Q: What does DFT-r2SCAN give for monoclinic SiP₂O₇ (space group P2₁/c)?
A: The stiffness matrix element C11 is 404 GPa, the stiffness matrix element C12 is 100 GPa, the stiffness matrix element C13 is 135 GPa, the stiffness matrix element C22 is 332 GPa, the stiffness matrix element C23 is 107 GPa and the stiffness matrix element C33 is 299 GPa.

Task: estimate the DFT-r2SCAN result for triclinic Cu₄NiSi₂S₇ (space group P1).
Answer: stiffness matrix element C44 34.4 GPa, stiffness matrix element C55 55.4 GPa, stiffness matrix element C66 53.7 GPa, stiffness matrix element C14 -2.6 GPa, stiffness matrix element C15 -3.9 GPa and stiffness matrix element C16 1.5 GPa

Task: estimate the r2SCAN+rVV10 result for BaCuSnSb (space group Cmcm).
Answer: stiffness matrix element C44 26.5 GPa, stiffness matrix element C55 29.0 GPa and stiffness matrix element C66 37.9 GPa

Task: estimate the DFT-r2SCAN result for tetragonal Sr₂Pd₃PtGa₄ (space group P4̄m2).
Answer: stiffness matrix element C11 128 GPa, stiffness matrix element C12 54.8 GPa, stiffness matrix element C13 84.3 GPa, stiffness matrix element C33 110 GPa, stiffness matrix element C44 32.0 GPa and stiffness matrix element C66 3.3 GPa

Q: What does DFT-r2SCAN give for Pt2Cu3Au2 (space group C2/m)?
A: The stiffness matrix element C46 is -5.5 GPa.

Task: estimate the DFT-r2SCAN result for rhombohedral Sc₃TiNi₈ (space group R3m).
Answer: stiffness matrix element C11 280 GPa, stiffness matrix element C12 114 GPa, stiffness matrix element C13 103 GPa, stiffness matrix element C33 289 GPa, stiffness matrix element C44 71.3 GPa and stiffness matrix element C14 -15.6 GPa

Task: estimate the DFT-r2SCAN result for rhombohedral AgMo₆Se₈ (space group R3̄).
Answer: stiffness matrix element C11 53.6 GPa, stiffness matrix element C12 41.6 GPa, stiffness matrix element C13 43.6 GPa, stiffness matrix element C33 165 GPa, stiffness matrix element C44 19.8 GPa and stiffness matrix element C14 7.6 GPa

Q: What does DFT-r2SCAN give for triclinic Ba(AsF₆)F (space group P1̄)?
A: The stiffness matrix element C44 is 16.6 GPa, the stiffness matrix element C55 is 14.0 GPa, the stiffness matrix element C66 is 11.6 GPa, the stiffness matrix element C14 is 0.3 GPa, the stiffness matrix element C15 is -1.8 GPa and the stiffness matrix element C16 is -3.1 GPa.